- IrNbSr$_2$O$_6$ [Fm-3m, cubic]: DFT (PBEsol) bulk modulus K 197 GPa
- Ru$_{6}$Ge$_{2}$Si [P$\bar{6}$2m]: PET-OMat-S (machine-learned potential) (remark: without LO-TO splitting) highest-frequency Γ mode without LO–TO splitting 333 cm⁻¹
- MoSn$_{3}$Te$_{8}$ [P3m1]: mTASK (remark: doubtful) density of states N(E) averaged over approximately E$_{F}$ ± 0.4 eV 0.385 states/eV per atom, maximum atom-resolved spin moment 2.679 μB
- Au$_{5}$CoNi$_{2}$ [I4/mmm]: SOGGA net magnetic moment μ 0.33 μB/atom
- CdAlInS2Te2 [C2]: PET-OMat-S (machine-learned potential) bulk modulus K 28 GPa
- SrB2MnO6 [R-3], spins parallel: HSE06 hybrid DFT maximum atom-resolved spin moment 2.962 μB
- corundum-type In$_{2}$O$_{3}$, uniaxial strain ∥ [1$\bar{1}$00]: -4.5%: HSE06 hybrid DFT calculated energy gap 2.72 eV; vs observed: unstrained In2O3 (corundum type, R-3c): band gap = 3.0 eV (approximate)
- YPt$_{3}$B$_{2}$ [P6/mmm]: r2SCAN meta-GGA mass per unit volume 13.69 g/cm^3, avg. NN distance r$_{NN}$ 2.424 Å, lattice parameter a 5.407 Å, unit-cell edge length c 3.335 Å, mean distance between the platinum site and the 4 closest atoms 2.284 Å
- ZnSeO$_{4}$ [I4$_{1}$/a]: r2SCAN meta-GGA (remark: doubtful) unit-cell edge length c 14.84 Å
- Al$_{7}$As$_{5}$Sb$_{2}$ [R3m]: PET-OMAD-S+D3(BJ) (machine-learned potential) frequency of the lowest Γ-point optical mode (negative values denote imaginary frequencies) 32.96 cm⁻¹
- Pd3Cd4 [Immm]: MACE-MPA-0 (machine-learned potential) frequency of the lowest Γ-point optical mode (negative values denote imaginary frequencies) 53.27 cm⁻¹
- Pb$_{2}$NiF$_{6}$ [P$\bar{3}$m1], using the Ba$_{2}$NiF$_{6}$ cell parameters: rSCAN net magnetic moment μ 0.22 μB/atom
- SrO [Pm-3m], at 5 GPa: DFT-LDA calculated energy gap 2.61 eV; vs observed: SrO (Fm-3m) at ambient pressure: band gap = 5.8 eV
- GaAl3As2P2 [Pm], -3% uniaxial strain along [010]: HSE06@PBE calculated E$_{g}$ (direct) 1.919 eV
- ordered PbS$_{0.4}$Se$_{0.2}$Te$_{0.4}$ [C2/m]: PET-OMat-S (machine-learned potential) Voigt–Reuss–Hill shear modulus 22.08 GPa, E$_{VRH}$ 56.73 GPa, ν$_{VRH}$ 0.285, longitudinal sound speed in the polycrystalline material 3.083 km s⁻¹, speed of sound (shear waves, polycrystal) 1.691 km s⁻¹, Debye temperature from elastic wave velocities 179.0 K
- Ni$_{2}$AuIn$_{4}$ [R$\bar{3}$m]: DFT (PBEsol) (remark: without LO-TO splitting) highest-frequency Γ mode without LO–TO splitting 191 cm⁻¹
- SnSi$_{2}$O$_{6}$ [C222], -1.2% biaxial strain parallel to (001): HSE06@PBE calculated energy gap 5.18 eV
- ordered Mg$_{0.5}$Zn$_{0.5}$Se [P$\bar{6}$m2], uniaxial strain ∥ [0001]: +3%: DFT (PBEsol) elastic strain energy 3.387 meV per atom, uniaxial tensile stress (negative in compression) 1.549 GPa
- rorisite (CaFCl): r2SCAN meta-GGA (remark: without LO-TO splitting) highest-frequency Γ mode without LO–TO splitting 349 cm⁻¹
- SrLaRu$_{2}$Ge$_{2}$ [P4mm], +4.5% shear deformation between [100] and [001]: DFT-LDA density of states N(E) averaged over approximately E$_{F}$ ± 0.2 eV 0.726 states/eV per atom, elastic strain energy 3.128 meV per atom, shear component of the stress tensor 1.034 GPa
- YAu$_{3}$B$_{2}$ [P6/mmm]: SevenNet-0 (machine-learned potential) enthalpy of formation 0.10 eV atom⁻¹
- Rb$_{2}$LiCrI$_{6}$ [P$\bar{3}$m1], (0001) plane strained biaxially by -2.25%, remaining dimensions unchanged: PBEsol+DMFT maximum long-time d-shell magnetic moment in the paramagnetic phase 3.323 μB, largest instantaneous d-shell moment m$_{inst}$ 3.511 μB
- Pt$_{4}$Pd$_{5}$ [I4/mmm], P = 4 GPa: mTASK density of states N(E) averaged over approximately E$_{F}$ ± 0.2 eV 1.248 states/eV per atom
- Ag$_{2}$HfSO$_{6}$ [Fm$\bar{3}$m], P = 5 GPa: HSE06 hybrid DFT calculated energy gap 3.95 eV